DFT results

PBEsol predicts that V2WSiGe5 (P1, No. 1) (-2.4% uniaxial strain parallel to [010]) has a density of states within about 0.2 eV of the Fermi level of 0.510 states/eV per atom, an energy relative to the unstrained cell of 7.815 meV/atom and a uniaxial stress, positive in tension of -7.407 GPa.
WC gives AlSb (Cmcm, No. 63) a density of states within about 0.2 eV of the Fermi level of 0.329 states/eV per atom and a mean Fermi velocity of 8.552 10⁵ m/s.
WC gives 211 MAX phase Nb2AlC a density of states within about 0.2 eV of the Fermi level of 0.400 states/eV per atom.
optB88-vdW gives TiSi3NbC5 (P3m1, No. 156) (+1% uniaxial deformation along [0001], cell otherwise fixed) a density of states within about 0.2 eV of the Fermi level of 0.310 states/eV per atom.